Relaxed structures from a DFT study of the etch step (*O)2SiF2 + FNO(g) → (*O)SiF3 + *ONO (FNO breaking the Si-O back bond; once the site has reacted with 1 HF) on amorphous SiO2 with 4.1 F per nm²

They can include metastable forms, forms that only their symmetry keeps from distorting, and reference structures, such as a clean host or a free molecule. Many lattices were held, and may come from another functional. Learned potentials proposed many of the starting structures, and made any amorphous part.

A slab (8 F, 7 H, 1 N, 55 O and 29 Si atoms), relaxed in r2SCAN+rVV10 with the first 34 atoms held:
100
Lattice="12.0481 0 0 -0.1842 12.0409 0 0 0 25" pbc="T T F"
H 6.495 8.504 6
H 1.397 2.37 6.221
H 5.891 4.253 6.189
H 11.44 11.547 6.235
O 0.269 11.591 6.618
O 0.771 2.226 6.933
O 8.161 3.645 7.092
H 10.633 4.226 7.212
Si 6.606 3.958 7.436
Si 6.571 8.685 7.449
Si 0.771 0.764 7.654
O 7.192 10.182 7.744
H 2.94 4.14 7.884
Si 9.444 3.98 8.027
O 5.941 2.668 8.148
O 7.549 7.546 8.092
O 5.076 8.57 8.086
O 2.237 0.405 8.21
O 6.488 5.182 8.481
O 9.145 0.083 8.704
O 11.695 0.874 8.784
O 9.067 5.368 8.81
O 3.884 10.753 8.875
O 9.703 2.679 8.951
Si 7.654 6.183 8.968
Si 7.948 10.878 9.001
Si 3.326 0.06 9.347
Si 10.2 1.178 9.301
Si 4.285 9.267 9.312
O 8.806 9.659 9.647
O 2.968 8.441 9.835
O 6.863 11.426 10.101
O 5.329 9.28 10.562
O 2.308 11.819 10.685
Si 2.965 4.259 9.352
O 2.963 5.858 9.5
O 4.485 1.148 9.648
Si 5.355 2.511 9.643
O 4.343 3.712 10.005
O 1.741 3.548 10.176
O 7.328 6.473 10.523
O 6.661 2.651 10.594
Si 2.863 7.02 10.587
O 10.257 1.048 10.907
Si 9.229 9.514 11.213
O 1.452 6.799 11.358
O 10.772 9.886 11.423
O 4.166 7.029 11.567
O 11.706 3.115 11.749
Si 1.275 3.242 11.713
Si 7.13 11.552 11.708
O 8.986 8.026 11.775
Si 7.553 2.559 11.936
O 9.056 3.16 11.892
Si 4.986 8.4 11.92
Si 10.391 2.215 12.034
Si 7.672 7.105 11.96
Si 2.029 0.256 12.148
O 8.308 10.524 12.081
O 7.759 0.977 12.2
O 1.949 1.872 12.262
O 0.346 11.744 12.297
F 4.59 2.013 12.549
O 6.421 7.979 12.532
O 1.716 4.514 12.646
Si 11.606 10.405 12.7
O 5.878 11.254 12.708
Si 1.234 6.059 12.788
O 4.005 9.228 12.897
O 8.009 5.949 13.028
O 0.559 9.201 13.102
O 6.733 3.212 13.177
O 2.762 11.577 13.281
O 11.749 6.089 13.352
O 10.459 1.511 13.475
Si 5.435 2.498 13.814
O 2.026 7.036 13.836
O 10.647 10.892 13.917
Si 3.398 10.257 13.987
Si 1.266 8.404 14.33
Si 5.805 11.624 14.296
Si 8.497 5.745 14.539
Si 10.768 0.352 14.561
O 5.795 1.145 14.604
F 4.515 3.473 14.607
F 9.009 4.267 14.722
Si 11.318 6.528 14.868
O 9.724 6.728 14.917
O 2.347 9.445 14.928
O 4.605 10.771 14.934
F 7.156 11.174 14.996
F 0.139 0.682 15.174
O 0.067 7.881 15.302
F 7.323 6.032 15.532
H 8.718 11.916 15.664
O 9.706 0.397 15.766
F 11.718 5.377 15.866
F 6.713 3.293 16.071
N 7.787 2.319 16.752
O 8.542 2.929 17.312

A slab (8 F, 7 H, 1 N, 55 O and 29 Si atoms), relaxed in r2SCAN+rVV10 with the first 34 atoms held:
100
Lattice="12.0481 0 0 -0.1842 12.0409 0 0 0 25" pbc="T T F"
H 6.495 8.504 6
H 1.397 2.37 6.221
H 5.891 4.253 6.189
H 11.44 11.547 6.235
O 0.269 11.591 6.618
O 0.771 2.226 6.933
O 8.161 3.645 7.092
H 10.633 4.226 7.212
Si 6.606 3.958 7.436
Si 6.571 8.685 7.449
Si 0.771 0.764 7.654
O 7.192 10.182 7.744
H 2.94 4.14 7.884
Si 9.444 3.98 8.027
O 5.941 2.668 8.148
O 7.549 7.546 8.092
O 5.076 8.57 8.086
O 2.237 0.405 8.21
O 6.488 5.182 8.481
O 9.145 0.083 8.704
O 11.695 0.874 8.784
O 9.067 5.368 8.81
O 3.884 10.753 8.875
O 9.703 2.679 8.951
Si 7.654 6.183 8.968
Si 7.948 10.878 9.001
Si 3.326 0.06 9.347
Si 10.2 1.178 9.301
Si 4.285 9.267 9.312
O 8.806 9.659 9.647
O 2.968 8.441 9.835
O 6.863 11.426 10.101
O 5.329 9.28 10.562
O 2.308 11.819 10.685
Si 2.966 4.263 9.349
O 2.97 5.863 9.488
O 4.481 1.15 9.649
Si 5.353 2.513 9.647
O 4.339 3.712 10.005
O 1.736 3.562 10.171
O 7.332 6.483 10.521
O 6.645 2.656 10.609
Si 2.866 7.018 10.581
O 10.265 1.042 10.905
Si 9.24 9.525 11.209
O 1.449 6.799 11.343
O 10.783 9.911 11.415
O 4.169 7.027 11.562
O 11.717 3.104 11.742
Si 1.286 3.246 11.71
Si 7.133 11.553 11.708
O 8.994 8.037 11.775
O 9.049 3.161 11.854
Si 4.984 8.401 11.918
Si 10.384 2.227 12.012
Si 7.536 2.56 11.951
Si 7.675 7.12 11.954
Si 2.046 0.272 12.149
O 8.328 10.539 12.075
O 7.767 0.975 12.193
O 1.995 1.89 12.251
O 0.348 11.786 12.314
O 6.422 7.984 12.531
O 1.703 4.524 12.645
Si 11.609 10.439 12.693
O 5.905 11.21 12.718
Si 1.225 6.067 12.774
F 4.821 1.846 12.856
O 3.995 9.223 12.892
O 8.009 5.962 13.023
O 0.552 9.229 13.1
O 6.805 3.223 13.224
O 11.736 6.104 13.336
O 2.75 11.569 13.282
O 10.45 1.543 13.47
O 2.01 7.048 13.823
O 10.634 10.914 13.911
Si 3.395 10.257 13.982
Si 5.663 2.471 14.13
Si 1.259 8.418 14.319
Si 5.87 11.518 14.318
Si 10.67 0.365 14.543
Si 8.517 5.735 14.516
F 4.451 3.309 14.71
F 9.079 4.267 14.684
O 6.091 1.009 14.759
Si 11.314 6.544 14.851
O 9.718 6.74 14.913
O 2.341 9.447 14.928
O 4.597 10.758 14.936
F 7.167 10.85 14.972
F 11.994 0.713 15.331
O 0.056 7.897 15.291
F 7.357 5.939 15.549
H 8.574 11.775 15.495
O 9.465 0.384 15.63
F 6.578 3.171 15.637
F 11.711 5.39 15.851
N 7.876 2.2 16.52
O 8.575 2.927 16.948

A slab (8 F, 7 H, 1 N, 55 O and 29 Si atoms), relaxed in r2SCAN+rVV10 with the first 34 atoms held:
100
Lattice="12.0481 0 0 -0.1842 12.0409 0 0 0 25" pbc="T T F"
H 6.495 8.504 6
H 1.397 2.37 6.221
H 5.891 4.253 6.189
H 11.44 11.547 6.235
O 0.269 11.591 6.618
O 0.771 2.226 6.933
O 8.161 3.645 7.092
H 10.633 4.226 7.212
Si 6.606 3.958 7.436
Si 6.571 8.685 7.449
Si 0.771 0.764 7.654
O 7.192 10.182 7.744
H 2.94 4.14 7.884
Si 9.444 3.98 8.027
O 5.941 2.668 8.148
O 7.549 7.546 8.092
O 5.076 8.57 8.086
O 2.237 0.405 8.21
O 6.488 5.182 8.481
O 9.145 0.083 8.704
O 11.695 0.874 8.784
O 9.067 5.368 8.81
O 3.884 10.753 8.875
O 9.703 2.679 8.951
Si 7.654 6.183 8.968
Si 7.948 10.878 9.001
Si 3.326 0.06 9.347
Si 10.2 1.178 9.301
Si 4.285 9.267 9.312
O 8.806 9.659 9.647
O 2.968 8.441 9.835
O 6.863 11.426 10.101
O 5.329 9.28 10.562
O 2.308 11.819 10.685
Si 2.97 4.261 9.354
O 2.98 5.861 9.501
O 4.484 1.145 9.646
Si 5.357 2.506 9.645
O 4.342 3.704 10.011
O 1.736 3.564 10.175
O 7.338 6.478 10.525
O 6.671 2.641 10.576
Si 2.867 7.021 10.588
O 10.259 1.045 10.907
Si 9.246 9.523 11.206
O 1.45 6.803 11.348
O 10.794 9.894 11.404
O 4.164 7.038 11.576
O 11.714 3.102 11.75
Si 1.283 3.249 11.713
Si 7.144 11.559 11.708
O 8.995 8.039 11.779
Si 7.527 2.563 11.94
O 9.046 3.162 11.881
Si 4.987 8.408 11.924
Si 10.38 2.225 12.019
Si 7.678 7.119 11.958
Si 2.041 0.276 12.144
O 8.344 10.549 12.071
O 7.769 0.981 12.2
O 1.994 1.893 12.252
O 0.343 11.787 12.299
O 6.425 7.987 12.532
O 1.696 4.527 12.65
Si 11.623 10.427 12.676
O 5.927 11.208 12.733
F 4.888 1.717 12.752
Si 1.224 6.071 12.779
O 4.013 9.238 12.906
O 8.015 5.97 13.04
O 0.58 9.231 13.087
O 6.742 3.248 13.165
O 11.733 6.115 13.339
O 2.736 11.572 13.282
O 10.452 1.533 13.475
O 2.014 7.047 13.829
O 10.647 10.891 13.897
Si 5.559 2.521 14.05
Si 3.395 10.272 13.985
Si 1.27 8.422 14.318
Si 5.862 11.562 14.318
F 4.184 3.245 14.395
Si 10.697 0.343 14.53
Si 8.473 5.8 14.558
O 6.072 1.072 14.754
F 8.938 4.312 14.828
Si 11.313 6.558 14.853
O 9.718 6.759 14.925
O 2.352 9.45 14.932
O 4.585 10.812 14.937
F 7.143 10.914 15.02
F 12.031 0.686 15.3
O 0.058 7.913 15.285
F 6.207 3.299 15.494
F 7.302 6.119 15.548
H 8.656 11.676 15.506
O 9.497 0.337 15.623
N 7.818 2.231 15.909
F 11.714 5.405 15.852
O 7.827 2.169 17.001

A slab (8 F, 7 H, 1 N, 55 O and 29 Si atoms), relaxed in r2SCAN+rVV10 with the first 34 atoms held:
100
Lattice="12.0481 0 0 -0.1842 12.0409 0 0 0 25" pbc="T T F"
H 6.495 8.504 6
H 1.397 2.37 6.221
H 5.891 4.253 6.189
H 11.44 11.547 6.235
O 0.269 11.591 6.618
O 0.771 2.226 6.933
O 8.161 3.645 7.092
H 10.633 4.226 7.212
Si 6.606 3.958 7.436
Si 6.571 8.685 7.449
Si 0.771 0.764 7.654
O 7.192 10.182 7.744
H 2.94 4.14 7.884
Si 9.444 3.98 8.027
O 5.941 2.668 8.148
O 7.549 7.546 8.092
O 5.076 8.57 8.086
O 2.237 0.405 8.21
O 6.488 5.182 8.481
O 9.145 0.083 8.704
O 11.695 0.874 8.784
O 9.067 5.368 8.81
O 3.884 10.753 8.875
O 9.703 2.679 8.951
Si 7.654 6.183 8.968
Si 7.948 10.878 9.001
Si 3.326 0.06 9.347
Si 10.2 1.178 9.301
Si 4.285 9.267 9.312
O 8.806 9.659 9.647
O 2.968 8.441 9.835
O 6.863 11.426 10.101
O 5.329 9.28 10.562
O 2.308 11.819 10.685
Si 2.939 4.267 9.354
O 2.966 5.864 9.499
Si 5.337 2.514 9.636
O 4.485 1.144 9.655
O 4.31 3.698 10.007
O 1.705 3.576 10.182
O 7.346 6.479 10.526
O 6.601 2.665 10.636
Si 2.871 7.023 10.593
O 10.256 1.028 10.904
Si 9.263 9.532 11.201
O 1.464 6.79 11.367
O 10.821 9.87 11.375
O 4.175 7.045 11.562
Si 1.258 3.241 11.721
Si 7.144 11.553 11.713
O 11.695 3.073 11.792
O 9 8.053 11.78
Si 7.541 2.562 11.946
O 9.055 3.137 11.885
Si 4.996 8.409 11.925
Si 7.692 7.126 11.959
Si 2.043 0.263 12.15
Si 10.374 2.174 12.052
O 8.38 10.579 12.058
O 7.741 0.99 12.194
O 1.972 1.881 12.238
O 0.355 11.759 12.303
O 6.433 7.981 12.531
O 1.683 4.507 12.667
Si 11.656 10.38 12.655
O 5.944 11.212 12.749
Si 1.238 6.064 12.802
O 4.026 9.24 12.904
F 4.62 4.727 13.045
O 8.052 5.974 13.026
O 0.635 9.195 13.039
F 4.468 2.195 13.051
O 6.79 3.319 13.172
O 2.782 11.594 13.273
O 11.752 6.117 13.368
O 10.409 1.437 13.485
Si 5.256 3.422 13.633
O 2.041 7.031 13.852
O 10.683 10.805 13.883
Si 3.442 10.292 13.989
Si 1.307 8.428 14.309
Si 5.99 11.473 14.377
Si 10.721 0.249 14.539
Si 8.598 5.686 14.498
F 9.22 4.238 14.566
O 6.28 0.94 14.897
Si 11.347 6.577 14.884
O 2.375 9.472 14.916
F 7.229 10.625 14.931
O 4.638 10.796 14.94
O 9.742 6.729 14.956
F 0.038 0.636 15.232
N 7.737 1.821 15.231
F 5.132 3.512 15.186
O 0.078 7.951 15.273
F 7.404 5.723 15.514
H 8.796 11.452 15.618
O 9.584 0.163 15.681
F 11.787 5.456 15.9
O 7.597 2.364 16.199

A slab (8 F, 7 H, 1 N, 55 O and 29 Si atoms), relaxed in r2SCAN+rVV10 with the first 34 atoms held:
100
Lattice="12.0481 0 0 -0.1842 12.0409 0 0 0 25" pbc="T T F"
H 6.495 8.504 6
H 1.397 2.37 6.221
H 5.891 4.253 6.189
H 11.44 11.547 6.235
O 0.269 11.591 6.618
O 0.771 2.226 6.933
O 8.161 3.645 7.092
H 10.633 4.226 7.212
Si 6.606 3.958 7.436
Si 6.571 8.685 7.449
Si 0.771 0.764 7.654
O 7.192 10.182 7.744
H 2.94 4.14 7.884
Si 9.444 3.98 8.027
O 5.941 2.668 8.148
O 7.549 7.546 8.092
O 5.076 8.57 8.086
O 2.237 0.405 8.21
O 6.488 5.182 8.481
O 9.145 0.083 8.704
O 11.695 0.874 8.784
O 9.067 5.368 8.81
O 3.884 10.753 8.875
O 9.703 2.679 8.951
Si 7.654 6.183 8.968
Si 7.948 10.878 9.001
Si 3.326 0.06 9.347
Si 10.2 1.178 9.301
Si 4.285 9.267 9.312
O 8.806 9.659 9.647
O 2.968 8.441 9.835
O 6.863 11.426 10.101
O 5.329 9.28 10.562
O 2.308 11.819 10.685
Si 2.939 4.268 9.354
O 2.969 5.865 9.496
Si 5.337 2.515 9.636
O 4.485 1.145 9.655
O 4.31 3.698 10.008
O 1.703 3.578 10.181
O 7.344 6.48 10.524
O 6.601 2.666 10.637
Si 2.871 7.022 10.592
O 10.256 1.028 10.904
Si 9.263 9.531 11.201
O 1.463 6.786 11.364
O 10.821 9.871 11.372
O 4.174 7.046 11.562
Si 1.258 3.242 11.72
Si 7.144 11.553 11.714
O 11.695 3.074 11.792
O 9 8.052 11.778
Si 7.54 2.562 11.947
O 9.055 3.138 11.884
Si 4.995 8.41 11.925
Si 7.69 7.126 11.957
Si 2.044 0.263 12.15
Si 10.374 2.174 12.052
O 8.379 10.578 12.059
O 7.741 0.991 12.193
O 1.972 1.881 12.234
O 0.355 11.759 12.3
O 6.432 7.982 12.531
O 1.687 4.507 12.666
Si 11.658 10.379 12.651
Si 1.239 6.063 12.8
O 5.944 11.215 12.751
O 4.024 9.243 12.901
O 8.047 5.971 13.021
O 0.639 9.195 13.031
F 4.442 2.244 13.096
F 4.651 4.772 13.089
O 6.791 3.318 13.174
O 2.783 11.597 13.274
O 11.752 6.115 13.363
O 10.408 1.437 13.484
Si 5.269 3.452 13.661
O 2.041 7.032 13.848
O 10.687 10.804 13.881
Si 3.442 10.294 13.989
Si 1.307 8.429 14.304
Si 5.992 11.473 14.38
Si 10.732 0.249 14.536
Si 8.594 5.688 14.494
F 9.215 4.241 14.566
O 6.28 0.941 14.903
Si 11.342 6.58 14.877
O 9.737 6.735 14.944
O 2.373 9.474 14.913
F 7.234 10.63 14.932
O 4.64 10.794 14.941
F 0.057 0.64 15.212
N 7.741 1.808 15.232
F 5.179 3.54 15.216
O 0.074 7.953 15.264
F 7.4 5.729 15.511
H 8.825 11.446 15.637
O 9.607 0.163 15.69
F 11.775 5.46 15.897
O 7.609 2.354 16.2

A slab (8 F, 7 H, 1 N, 55 O and 29 Si atoms), relaxed in r2SCAN+rVV10 with the first 34 atoms held:
100
Lattice="12.0481 0 0 -0.1842 12.0409 0 0 0 25" pbc="T T F"
H 6.495 8.504 6
H 1.397 2.37 6.221
H 5.891 4.253 6.189
H 11.44 11.547 6.235
O 0.269 11.591 6.618
O 0.771 2.226 6.933
O 8.161 3.645 7.092
H 10.633 4.226 7.212
Si 6.606 3.958 7.436
Si 6.571 8.685 7.449
Si 0.771 0.764 7.654
O 7.192 10.182 7.744
H 2.94 4.14 7.884
Si 9.444 3.98 8.027
O 5.941 2.668 8.148
O 7.549 7.546 8.092
O 5.076 8.57 8.086
O 2.237 0.405 8.21
O 6.488 5.182 8.481
O 9.145 0.083 8.704
O 11.695 0.874 8.784
O 9.067 5.368 8.81
O 3.884 10.753 8.875
O 9.703 2.679 8.951
Si 7.654 6.183 8.968
Si 7.948 10.878 9.001
Si 3.326 0.06 9.347
Si 10.2 1.178 9.301
Si 4.285 9.267 9.312
O 8.806 9.659 9.647
O 2.968 8.441 9.835
O 6.863 11.426 10.101
O 5.329 9.28 10.562
O 2.308 11.819 10.685
Si 2.958 4.266 9.352
O 2.976 5.864 9.494
Si 5.349 2.512 9.641
O 4.484 1.146 9.66
O 4.33 3.703 10.007
O 1.726 3.573 10.177
O 7.335 6.462 10.527
O 6.622 2.626 10.633
Si 2.868 7.022 10.586
O 10.261 1.048 10.905
Si 9.235 9.507 11.211
O 1.452 6.801 11.346
O 10.772 9.91 11.421
O 4.165 7.041 11.568
Si 1.282 3.248 11.718
Si 7.134 11.539 11.707
O 11.715 3.089 11.769
O 9.005 8.012 11.759
O 9.04 3.151 11.899
Si 4.997 8.4 11.923
Si 10.381 2.207 12.043
Si 7.539 2.527 11.96
Si 7.683 7.101 11.962
Si 2.035 0.271 12.145
O 8.293 10.493 12.083
O 7.801 0.952 12.185
O 2.017 1.892 12.235
O 0.345 11.783 12.304
O 6.439 7.99 12.524
O 1.701 4.525 12.654
Si 11.605 10.437 12.696
O 5.877 11.281 12.711
Si 1.224 6.071 12.777
O 4.037 9.239 12.912
O 8.027 5.968 13.053
O 0.574 9.237 13.084
O 6.715 3.152 13.197
O 11.739 6.12 13.336
O 2.773 11.59 13.267
O 10.439 1.508 13.485
F 5.075 5.412 13.832
O 2.02 7.051 13.826
O 10.644 10.9 13.917
F 4.252 2.704 13.96
Si 3.419 10.282 13.983
Si 1.268 8.433 14.312
Si 5.887 11.574 14.319
Si 5.765 2.627 14.375
Si 10.727 0.352 14.582
Si 8.449 5.818 14.589
O 6.099 1.084 14.706
F 8.785 4.314 14.887
N 4.62 6.465 14.934
Si 11.328 6.546 14.861
O 9.736 6.723 14.946
O 2.365 9.455 14.916
O 4.609 10.824 14.936
F 7.192 10.931 14.95
F 0.088 0.691 15.214
O 0.067 7.91 15.282
F 7.288 6.275 15.543
F 5.991 3.459 15.681
H 8.687 11.844 15.68
O 9.642 0.374 15.759
F 11.772 5.396 15.841
O 4.228 5.93 15.839

A slab (8 F, 7 H, 1 N, 55 O and 29 Si atoms), relaxed in r2SCAN+rVV10 with the first 34 atoms held:
100
Lattice="12.0481 0 0 -0.1842 12.0409 0 0 0 25" pbc="T T F"
H 6.495 8.504 6
H 1.397 2.37 6.221
H 5.891 4.253 6.189
H 11.44 11.547 6.235
O 0.269 11.591 6.618
O 0.771 2.226 6.933
O 8.161 3.645 7.092
H 10.633 4.226 7.212
Si 6.606 3.958 7.436
Si 6.571 8.685 7.449
Si 0.771 0.764 7.654
O 7.192 10.182 7.744
H 2.94 4.14 7.884
Si 9.444 3.98 8.027
O 5.941 2.668 8.148
O 7.549 7.546 8.092
O 5.076 8.57 8.086
O 2.237 0.405 8.21
O 6.488 5.182 8.481
O 9.145 0.083 8.704
O 11.695 0.874 8.784
O 9.067 5.368 8.81
O 3.884 10.753 8.875
O 9.703 2.679 8.951
Si 7.654 6.183 8.968
Si 7.948 10.878 9.001
Si 3.326 0.06 9.347
Si 10.2 1.178 9.301
Si 4.285 9.267 9.312
O 8.806 9.659 9.647
O 2.968 8.441 9.835
O 6.863 11.426 10.101
O 5.329 9.28 10.562
O 2.308 11.819 10.685
Si 2.959 4.268 9.352
O 2.984 5.866 9.497
Si 5.348 2.512 9.64
O 4.483 1.146 9.66
O 4.33 3.703 10.007
O 1.725 3.577 10.175
O 7.333 6.469 10.525
O 6.622 2.629 10.629
Si 2.867 7.022 10.589
O 10.26 1.047 10.905
Si 9.233 9.515 11.213
O 1.448 6.799 11.342
O 10.77 9.915 11.423
O 4.162 7.04 11.578
Si 1.28 3.254 11.716
Si 7.132 11.548 11.708
O 11.714 3.093 11.764
O 9.001 8.021 11.765
O 9.043 3.156 11.885
Si 4.992 8.407 11.926
Si 10.38 2.212 12.036
Si 7.54 2.541 11.957
Si 7.682 7.106 11.96
Si 2.033 0.274 12.143
O 8.294 10.504 12.083
O 7.791 0.964 12.19
O 2.009 1.894 12.23
O 0.343 11.787 12.304
O 6.43 7.983 12.526
O 1.7 4.53 12.651
Si 11.605 10.439 12.698
O 5.872 11.281 12.704
Si 1.224 6.077 12.78
O 4.028 9.246 12.911
O 8.015 5.963 13.042
O 0.572 9.24 13.086
O 6.731 3.193 13.187
O 11.737 6.119 13.337
O 2.773 11.598 13.267
O 10.433 1.514 13.481
F 4.251 2.816 13.739
O 2.02 7.062 13.818
O 10.646 10.909 13.92
Si 3.413 10.288 13.985
Si 5.704 2.664 14.312
Si 1.269 8.433 14.314
Si 5.863 11.609 14.306
Si 10.727 0.362 14.576
O 6.03 1.127 14.643
Si 8.446 5.817 14.581
F 8.81 4.318 14.871
Si 11.32 6.551 14.86
O 9.726 6.737 14.932
O 2.353 9.472 14.918
O 4.607 10.83 14.934
F 7.184 11.022 14.957
F 0.097 0.708 15.199
O 0.063 7.913 15.281
F 7.263 6.25 15.51
F 5.868 3.554 15.583
H 8.681 11.911 15.694
O 9.672 0.389 15.778
F 11.748 5.399 15.844
F 3.73 1.701 16.327
N 2.632 0.577 16.48
O 2.044 0.743 17.423

A slab (8 F, 7 H, 1 N, 55 O and 29 Si atoms), relaxed in r2SCAN+rVV10 with the first 34 atoms held:
100
Lattice="12.0481 0 0 -0.1842 12.0409 0 0 0 25" pbc="T T F"
H 6.495 8.504 6
H 1.397 2.37 6.221
H 5.891 4.253 6.189
H 11.44 11.547 6.235
O 0.269 11.591 6.618
O 0.771 2.226 6.933
O 8.161 3.645 7.092
H 10.633 4.226 7.212
Si 6.606 3.958 7.436
Si 6.571 8.685 7.449
Si 0.771 0.764 7.654
O 7.192 10.182 7.744
H 2.94 4.14 7.884
Si 9.444 3.98 8.027
O 5.941 2.668 8.148
O 7.549 7.546 8.092
O 5.076 8.57 8.086
O 2.237 0.405 8.21
O 6.488 5.182 8.481
O 9.145 0.083 8.704
O 11.695 0.874 8.784
O 9.067 5.368 8.81
O 3.884 10.753 8.875
O 9.703 2.679 8.951
Si 7.654 6.183 8.968
Si 7.948 10.878 9.001
Si 3.326 0.06 9.347
Si 10.2 1.178 9.301
Si 4.285 9.267 9.312
O 8.806 9.659 9.647
O 2.968 8.441 9.835
O 6.863 11.426 10.101
O 5.329 9.28 10.562
O 2.308 11.819 10.685
Si 2.96 4.267 9.351
O 2.989 5.865 9.497
Si 5.349 2.511 9.64
O 4.485 1.145 9.659
O 4.331 3.702 10.008
O 1.726 3.573 10.169
O 7.334 6.466 10.526
O 6.622 2.63 10.631
Si 2.861 7.022 10.587
O 10.262 1.052 10.906
Si 9.236 9.512 11.211
O 1.439 6.797 11.332
O 10.769 9.923 11.422
O 4.156 7.042 11.582
Si 1.285 3.255 11.713
Si 7.134 11.543 11.707
O 11.718 3.098 11.761
O 9.005 8.017 11.762
O 9.043 3.159 11.886
Si 4.991 8.408 11.925
Si 10.386 2.217 12.039
Si 7.545 2.532 11.953
Si 7.683 7.107 11.96
Si 2.035 0.276 12.144
O 8.29 10.494 12.083
O 7.799 0.958 12.183
O 2.019 1.897 12.227
O 0.343 11.793 12.305
O 6.431 7.985 12.523
O 1.713 4.535 12.638
Si 11.597 10.451 12.702
O 5.878 11.283 12.713
Si 1.221 6.076 12.773
O 4.037 9.246 12.918
O 8.005 5.967 13.05
O 0.556 9.249 13.096
O 6.723 3.162 13.193
O 11.742 6.108 13.343
O 2.775 11.597 13.265
O 10.438 1.527 13.483
O 2.019 7.08 13.793
F 4.275 2.694 13.878
O 10.629 10.921 13.914
Si 3.412 10.289 13.988
O 4.747 5.807 14.323
Si 1.262 8.439 14.315
Si 5.891 11.563 14.323
Si 5.767 2.603 14.356
Si 10.718 0.372 14.583
Si 8.46 5.818 14.582
O 6.112 1.076 14.71
F 8.815 4.313 14.852
Si 11.329 6.539 14.868
O 9.734 6.74 14.926
O 2.355 9.468 14.915
O 4.605 10.829 14.939
F 7.192 10.914 14.95
F 0.079 0.705 15.215
N 4.197 6.118 15.263
O 0.073 7.9 15.287
F 7.286 6.243 15.531
F 5.949 3.49 15.631
O 9.622 0.4 15.748
F 3.189 5.029 15.667
H 8.699 11.828 15.698
F 11.735 5.385 15.852

A slab (8 F, 7 H, 1 N, 55 O and 29 Si atoms), relaxed in r2SCAN+rVV10 with the first 34 atoms held:
100
Lattice="12.0481 0 0 -0.1842 12.0409 0 0 0 25" pbc="T T F"
H 6.495 8.504 6
H 1.397 2.37 6.221
H 5.891 4.253 6.189
H 11.44 11.547 6.235
O 0.269 11.591 6.618
O 0.771 2.226 6.933
O 8.161 3.645 7.092
H 10.633 4.226 7.212
Si 6.606 3.958 7.436
Si 6.571 8.685 7.449
Si 0.771 0.764 7.654
O 7.192 10.182 7.744
H 2.94 4.14 7.884
Si 9.444 3.98 8.027
O 5.941 2.668 8.148
O 7.549 7.546 8.092
O 5.076 8.57 8.086
O 2.237 0.405 8.21
O 6.488 5.182 8.481
O 9.145 0.083 8.704
O 11.695 0.874 8.784
O 9.067 5.368 8.81
O 3.884 10.753 8.875
O 9.703 2.679 8.951
Si 7.654 6.183 8.968
Si 7.948 10.878 9.001
Si 3.326 0.06 9.347
Si 10.2 1.178 9.301
Si 4.285 9.267 9.312
O 8.806 9.659 9.647
O 2.968 8.441 9.835
O 6.863 11.426 10.101
O 5.329 9.28 10.562
O 2.308 11.819 10.685
Si 2.959 4.265 9.352
O 2.973 5.864 9.493
Si 5.347 2.512 9.639
O 4.481 1.149 9.658
O 4.334 3.708 10.007
O 1.732 3.564 10.179
O 7.332 6.465 10.525
O 6.618 2.624 10.633
Si 2.863 7.02 10.586
O 10.254 1.039 10.905
Si 9.215 9.521 11.222
O 1.445 6.799 11.341
O 10.747 9.926 11.451
O 4.163 7.032 11.569
Si 1.29 3.242 11.721
Si 7.11 11.555 11.708
O 11.725 3.069 11.767
O 8.993 8.023 11.767
O 9.052 3.152 11.87
Si 4.987 8.401 11.922
Si 10.383 2.201 12.038
Si 7.549 2.544 11.951
Si 7.676 7.107 11.96
Si 2.033 0.265 12.147
O 8.258 10.497 12.09
O 7.775 0.968 12.213
O 2.03 1.888 12.244
O 0.338 11.787 12.291
O 6.422 7.976 12.528
O 1.692 4.528 12.649
Si 11.596 10.45 12.716
O 5.808 11.32 12.651
Si 1.22 6.075 12.778
O 4.018 9.229 12.907
O 8.01 5.963 13.042
O 0.56 9.247 13.102
O 6.763 3.238 13.18
O 11.733 6.117 13.34
O 2.763 11.577 13.27
O 10.411 1.519 13.49
F 4.223 3.304 13.679
O 2.014 7.06 13.817
O 10.656 10.936 13.947
Si 3.415 10.27 13.989
Si 5.616 2.829 14.227
Si 5.751 11.743 14.231
Si 1.267 8.432 14.321
O 5.574 1.246 14.439
Si 10.807 0.399 14.592
Si 8.491 5.772 14.557
F 8.948 4.28 14.768
Si 11.322 6.552 14.861
O 9.726 6.739 14.933
O 2.361 9.456 14.927
O 4.624 10.821 14.914
F 7.156 11.422 14.873
F 0.229 0.726 15.08
O 0.066 7.906 15.292
F 7.315 6.076 15.546
F 5.861 3.58 15.578
F 11.737 5.395 15.848
H 8.924 0.419 15.854
O 9.887 0.482 15.896
F 7.424 1.423 16.687
O 8.552 3.207 17.467
N 8.304 2.17 17.808
